Calculated properties

Task: estimate the r2SCAN on r2SCAN+rVV10 geometries result for a freestanding HfO2 membrane with (001) faces and 6 cation layers, derived from the polar oIII polymorph (Pca2_1) (polar axis c, 1×2 cell, with 2 × (OH⁻ added on the positive face and H⁺ added on the negative face), doped with 2 N for O and 1 O vacancy per 52 Å² cell, dopants in the outermost cation layer at the polarization's negative face) (remark: not checked against measurements).
Answer: solution energy (taking up NH3 and giving off H2O) 1.972 eV per N

Task: estimate the r2SCAN+rVV10 result for a free-standing (111) film of 6 cation layers cut from polar orthorhombic (Pca21) ZrO2 (polar axis c, with 1 × (OH⁻ added on the positive face and H⁺ added on the negative face), doped with 2 N for O and 1 O vacancy per 46 Å² cell, dopants in the outermost cation layer at the polarization's negative face) (remark: not checked against measurements; includes a lasting rearrangement of the host).
Answer: solution energy (taking up NH3 and giving off H2O) 2.413 eV per N